Simulation summary

Q: What does PBEsol ΔSCF on r²SCAN+rVV10 geometries give for a surface Si atom (bonded to 4 O, and to O of the adsorbate; 1.4 Å below the adsorbate-free surface's top heavy atom) beside intact adsorbed Ti(OMe)4 on amorphous SiO2 surface with OH at an areal density of 4.1 nm⁻² (coverage 0.69 per nm²) (remark: its lab check passed, but had no case like this; one small patch, and a learned potential made the glass; the surface is metastable, as it has a lower form)?
A: The core-level Si 2p3/2 binding energy (from the vacuum level of the adsorbate-free surface, calibrated to one measured line) is 108.76 eV and the core-level Si 2p3/2 binding-energy shift (relative to the substrate's own line) is 0.17 eV.

Task: estimate the DD-RSH-CAM result for interstitial Cu in cubic Y2O3 (Ia-3) (remark: a lower state may be missing; the guest may have taken a host atom's site; the carriers may be the host's own; less sure for a partly filled d or f shell; the host's gap may be too wide; this method missed its lab check).
Answer: transition level above valence band (+1/-1) 5.74 eV and transition level below conduction band (+1/-1) 1.34 eV

Task: estimate the r²SCAN+rVV10 result for MoOCl4 adsorbed on model native oxide of W: a-WO3, 4.1 OH nm⁻² (1.46 nm² cell) (remark: one patch of a glass that a learned potential made).
Answer: shortest distance from the molecule's Mo to the surface's O 2.38 Å, shortest distance from the molecule's Cl to the surface's H 2.27 Å and net Bader charge of the adsorbed molecule 0.01 e

Task: estimate the r²SCAN on HSE06 geometries result for F on O's site next to N on O's site in bixbyite In2O3 (Ia-3) (charge +1, spin 1/2, about C1 symmetry, nucleus: In with 5 O at 2.09 to 2.21 Å and 1 N at 2.54 Å, 2.54 Å from the atom with the most spin) (remark: the sign means little, as η is near 1).
Answer: quadrupole coupling eQVzz/h of ¹¹⁵In -115 MHz

Q: What does harmonic transition-state theory on r²SCAN+rVV10//rev-vdW-DF2 give for the reaction TiBr4* + Si* → TiBr3* + SiBr* on Si-terminated TiSi(210) (axes b < c < a) (remark: the same calculation in rev-vdW-DF2 missed its lab check on barriers)?
A: The log10 of the forward rate constant in s⁻¹ (200 °C, per site at unit coverages) is 6.6, the log10 of the forward rate constant in s⁻¹ (300 °C, per site at unit coverages) is 7.6, the log10 of the forward rate constant in s⁻¹ (400 °C, per site at unit coverages) is 8.3 and the log10 of the backward rate constant in s⁻¹ (300 °C, per site at unit coverages) is 7.3.

Q: What does LAK on r²SCAN geometries give for an O atom (bonded to 1 Ga and 3 Zn; 2.58 Å from the defect) at an O vacancy holding two H (charge +2; as one H on metal and a hydroxyl; the missing O was bonded to 1 Ga and 3 Zn; nearest metals Ga at 1.8 Å, Zn at 2.1 Å, Zn at 2.3 Å, Zn at 2.8 Å and Zn at 3.3 Å) in amorphous indium gallium zinc oxide with an atomic ratio of In:Ga:Zn = 1:3:6 (remark: such values missed their lab check; a learned potential made the glass; the structure isn't a minimum in HSE06)?
A: The quadrupole coupling C_Q of ¹⁷O is 3.68 MHz.

Task: estimate the r²SCAN+rVV10 result for P42/nmc tetragonal Hf0.5Zr0.5O2 containing 12.5% aluminum and 12.5% tantalum on the metal sites (stress-free, one quasi-random Hf12Zr12Al4Ta4O64 cell) (remark: the tetragonal cell is distorted, and is tetragonal only on average).
Answer: mean Born effective charge of Al 3.30 e, mean Born effective charge of Hf 5.13 e, mean Born effective charge of Zr 5.27 e, mean Born effective charge of Ta 6.14 e and mean Born effective charge of O -2.54 e

Q: What does RPBE//rev-vdW-DF2 give for CF2(ads) → CF(ads) + F(ads) on Ru(0001) at a C precoverage of 3.9 nm⁻² (1.02 nm² cell) (remark: not checked against measurements; the search may have missed a lower arrangement of the layer)?
A: The reaction energy (each species adsorbed separately) is -0.55 eV.

Q: What does RPBE give for a Si dangling bond (backed by two Si and one Ge) near the interface of nitrided SiO2 on Si0.75Ge0.25(110) strained to Si (0.9 Å into the Si0.75Ge0.25 from interface 2, total charge 0, reaction: Si• + H2 → Si-H + H) (remark: one path at one site in one model; the released atom ends up bonded, not free; the same calculation in HSE06 missed its lab check)?
A: The energy of the initial state relative to the neutral dangling bond alone and H2 in the gas is 0.12 eV, the energy of the transition state relative to the neutral dangling bond alone and H2 in the gas is 1.04 eV, the energy of the final state relative to the neutral dangling bond alone and H2 in the gas is 0.56 eV and the reaction energy from separated reactants to separated products is 1.32 eV.

Task: estimate the r²SCAN + T-matrix and Boltzmann transport result for Zr on Al's site in alpha-Al2O3 (R-3c) (charge +1, no free-carrier scattering, 1e20 defects/cm³, averaged over directions) (remark: this method missed its lab check on dopants that give free carriers).
Answer: lattice thermal conductivity at 300 K (with only the defect's mass change) 32.1 W/(m K)

Q: What does r²SCAN+rVV10 give for an N atom (in C8H25HfN4; bonded to 2 C and Hf, and to Ti of the surface) of reacted Hf(NMe2)4 (turned into C8H25HfN4 (with H from the slab, on O and Ti)) on hydroxyl-covered anatase TiO2(001) with a terminal OH density of 4.7 × 10¹⁴ cm⁻² (coverage 0.78 per nm²) (remark: the real surface's full reconstruction is left out; other products may be lower)?
A: The bond length N-C is 1.47 Å, the bond length N-Hf is 2.36 Å, the bond length N-Ti (to the surface) is 2.17 Å and the height above the adsorbate-free surface's top heavy atom is 0.7 Å.

Q: What does r2SCAN meta-GGA give for an O atom (bonded to 2 In and 1 Zn; to 3 In without the defect; 2.48 Å from the defect) at interstitial H (charge -1; as a hydroxyl; nearest metals Ga at 2.4 Å, In at 2.5 Å, Zn at 2.7 Å, In at 2.9 Å and In at 3.0 Å) in underdense amorphous InGaZnO4 of density 4.75 g/cm³ (remark: not checked against measurements; a learned potential made the glass; metals trap two of the electrons, and in HSE06 such forms are almost never as stable as charge +1; without the cell's charged background, about 0.2 eV higher per unit of positive charge; with the core hole its sign may differ)?
A: The initial-state O 1s binding-energy shift (relative to its element's mean in the defect-free film) is -0.66 eV and the initial-state O 1s binding-energy shift (relative to the same atom without the defect) is -0.26 eV.

Task: estimate the r2SCAN meta-GGA result for a Ga atom (bonded to 4 O at 1.83 to 1.87 Å) in amorphous indium gallium zinc oxide with an atomic ratio of In:Ga:Zn = 2:1:1 (defect-free, quenched sample 2) (remark: such values missed their lab check; a learned potential made the glass).
Answer: quadrupole coupling C_Q of ⁷¹Ga -11.6 MHz and field-gradient asymmetry η 0.43

Q: What does LAK + Boltzmann transport with a constant mean free path give for B2 AgMg (#221) (r2SCAN structure) (remark: the same calculation in r2SCAN missed its lab check)?
A: The apparent carrier density from the size of the mean Hall coefficient at 295 K is 10.8 ×10²² cm⁻³ and the Hall mobility at 295 K per nm of mean free path is 0.627 cm²/(V s).

Q: What does scalar-relativistic MP2 give for the N–S pair (neutral atoms, isolated) (lowest electronic state found, head-on collision, by centre-of-mass energy) (remark: not checked against measurements)?
A: The distance of closest approach (at 1000 eV) is 0.3174 Å and the distance of closest approach (at 3000 eV) is 0.1874 Å.

Task: estimate the rev-vdW-DF2//r²SCAN+rVV10 result for N2H4 on unpassivated MgO(100) (coverage 0.71 per nm², intact).
Answer: adsorption energy (negative if bound) -0.78 eV

Q: What does DFT (PBEsol) give for W on Cu's site in theta-CuAl2 (I4/mcm) (remark: not checked against measurements)?
A: The relaxation volume is 9.7 Å³, the slope of the formation energy with tensile biaxial strain in the (001) plane is -96 meV/% and the slope of the formation energy with tensile strain under uniaxial stress along [100] is -32 meV/%.

Q: What does a collision-limit estimate on r²SCAN-D4//PBE0-D3(BJ) give for the gas-phase reaction SiMe3(hfac) → SiMe3 + hfac (hfac: hexafluoroacetylacetonato) (remark: not checked against measurements)?
A: The log10 of an upper bound on the high-pressure rate constant in s⁻¹ (200 °C) is -26.4, the log10 of an upper bound on the high-pressure rate constant in s⁻¹ (300 °C) is -18.2 and the log10 of an upper bound on the high-pressure rate constant in s⁻¹ (400 °C) is -12.5.

Q: What does rev-vdW-DF2 give for the reaction C2* → 2 C* on Mo(110) precovered with 10.7 O per nm² (1.12 nm² cell) (remark: this method missed its lab check on clean surfaces' barriers; the layer rearranges into a higher form than its reference, and a lower one may exist; the layer has a lower arrangement that the search missed)?
A: The activation barrier from the adsorbed reactant is 0.69 eV.

Q: What does RPBE give for a Si dangling bond (backed by three Si, a model of the Pb1 centre) near the interface of SiO2 on Si(001) (0.6 Å into the Si from interface 2, total charge 0, reaction: Si-H + HF → Si-F + H2) (remark: one path at one site in one model; not checked against measurements)?
A: The energy of the initial state relative to the neutral passivated site alone and HF in the gas is 0.37 eV, the energy of the transition state relative to the neutral passivated site alone and HF in the gas is 1.76 eV and the reaction energy from separated reactants to separated products is -0.71 eV.

Task: estimate the transition-state theory on r²SCAN+rVV10 result for the reaction Al-O + NH3 → Al-NH2 + H-O of one molecule with one Al-O bond in amorphous Zr2Al2O7 (at one 1.85 Å bond picked for a low transition state, with the attacked Al bonded to 5 O, and the leaving O to 1 Al and 3 Zr at angles of 91°, 101° and 110° to the bond) (remark: not checked against measurements; a learned potential made the glass; other bonds change too; the search is unsure in glasses with a metal; the attacked bond doesn't fully break; no tunnelling or back reaction).
Answer: log10 of the rate constant in s⁻¹ (once the molecule is beside the bond, 400 °C) 3.8, log10 of the rate per bond in s⁻¹ (in equilibrium with the gas at 1 bar, 400 °C) -3.5, log10 of the rate constant in s⁻¹ (once the molecule is beside the bond, 900 °C) 7.9 and log10 of the rate per bond in s⁻¹ (in equilibrium with the gas at 1 bar, 900 °C) 0.0

Task: estimate the transition-state theory on ωB97M-V//r²SCAN+rVV10 result for (cyclopentadienyl)tris(dimethylamido)hafnium adsorbed on a full inhibitor layer of butyl(dimethylamino)dimethylsilane (bound by SiMe2(nBu)(NMe2) + H* → SiC6H15* + C2H7N; 2.5 per nm²), less one molecule per cell, on a-HfO2 slab with 6.7 surface OH per nm² (1.19 nm² cell) (remark: not checked against measurements; one patch of a glass that a learned potential made; with estimated vibrations).
Answer: Arrhenius activation energy of molecular desorption (250 °C) 0.98 eV, log10 of the rate constant of molecular desorption in s⁻¹ (150 °C) 7.4, log10 of the rate constant of molecular desorption in s⁻¹ (250 °C) 9.6 and log10 of the rate constant of molecular desorption in s⁻¹ (350 °C) 11.1

Q: What does DFT-LDA give for Si-doped polar orthorhombic (Pca2_1) Hf0.5Zr0.5O2 with Si on 6.25% of the cation sites and uncompensated vacancies on 3.12% of the O sites (stress-free, one quasi-random Hf15Zr15Si2O62 cell) (remark: not checked against measurements; the polar phase is strongly distorted)?
A: The lattice constant a is 5.192 Å, the lattice constant b is 4.991 Å and the lattice constant c is 4.993 Å.

Q: What does r²SCAN+rVV10//rev-vdW-DF2 give for the dissociation of CH2NH2* into CH2NH* and H* on Si-terminated hexagonal MoSi2(10-11) (remark: the same calculation in rev-vdW-DF2 missed its lab check; the surface itself rearranges)?
A: The activation barrier from the adsorbed reactant is 1.01 eV.

Q: What does HSE06 on r²SCAN geometries give for Ru migration by the interstitial mechanism in Mo2N (I41/amd) (remark: not checked against measurements; the host's order may not be its lowest; the perfect host can distort, which makes this less sure; a lower, rearranged form of the interstitial may be missing; a lower, disordered structure isn't counted; a hybrid on so coarse a k-mesh is unreliable in a metal)?
A: The migration barrier (in all three dimensions) is 1.24 eV.

Task: estimate the B2GP-PLYP-D3(BJ)//ωB97X-D3(BJ) result for the gas-phase dissociation Ni(CO)3(CNMe) → Ni(CO)3 + CNMe (CNMe: methyl isocyanide) (remark: not checked against measurements).
Answer: bond dissociation energy at 0 K 1.87 eV

Q: What does scalar-relativistic r²SCAN give for an isolated pair of neutral Li and Ge atoms (lowest electronic state found, the interaction energy over the bare nuclei's repulsion) (remark: not checked against measurements)?
A: The screening function (1.3 Å apart) is 0.00649, the screening function (1.4 Å apart) is 0.00487, the screening function (1.5 Å apart) is 0.00311, the screening function (1.6 Å apart) is 0.00162, the screening function (1.8 Å apart) is -0.000605 and the screening function (2 Å apart) is -0.00202.

Q: What does DFT (PBEsol) give for V_Ni-mediated Pt_Ni diffusion in fcc Ni (path: the lowest for long-range travel) (remark: a rival form or path lies close; the same calculation in RPBE missed its lab check)?
A: The lowest principal value of the saddle's elastic dipole less the ground state's orientation average (positive if it expands the crystal) is -4.3 eV, the middle principal value of the saddle's elastic dipole less the ground state's orientation average (positive if it expands the crystal) is 0.3 eV and the highest principal value of the saddle's elastic dipole less the ground state's orientation average (positive if it expands the crystal) is 8.4 eV.

Task: estimate the ωB97M-V/SMD//B3LYP-D4 result for the cleavage of the Si–O bond by HCl in water for the SiF3-OSiH3 cluster model of SiO2 (3 further explicit waters, etchant at 1 mol/L, its parts already together, associative path) (remark: this method missed its lab check).
Answer: Gibbs energy of the third intermediate relative to the separated reactants (adduct, 25 °C) 45.1 kJ/mol, Gibbs energy of the fourth transition state relative to the separated reactants (Si-O breaks and H transfer, 25 °C) 75.0 kJ/mol and Gibbs energy of the product complex relative to the separated reactants (25 °C) 51.9 kJ/mol

Q: What does LDA on r²SCAN+rVV10 geometries give for a Pca2_1 Hf0.5Zr0.5O2 (001) slab in vacuum (3 cation layers) (polar axis c, Hf and Zr in alternate planes, bare) (remark: not checked against measurements; includes the effect of the field from its faces' net charge; it may have no barrier to the lower form; only metastable)?
A: The excess energy per surface area (mean of both faces, relative to the crystal) is 2.424 J/m² and the energy relative to the bulk monoclinic (P21/c) phase is 1377.7 meV per cation.

Q: What does r2SCAN meta-GGA give for the Σ29 (520)[001] symmetric tilt grain boundary in diamond-cubic Ge (remark: not checked against measurements; may depend on the cell's size)?
A: The work of separation is 1.93 J/m².

Q: What does rev-vdW-DF2 give for Cu_6 on single-layer MoS2 (lowest form found, unreacted with the surface) (remark: the same calculation in r2SCAN+rVV10 missed its lab check)?
A: The binding energy per atom against isolated adatoms (positive if bound) is 0.95 eV, the energy to detach one atom as an isolated adatom is 1.72 eV, the energy per atom relative to the bulk metal is 1.25 eV, the binding energy per atom against free atoms (positive if bound) is 2.35 eV, the energy to split into adsorbed clusters of 4 and 2 atoms is 2.14 eV and the energy to split into adsorbed clusters of 3 and 3 atoms is 2.38 eV.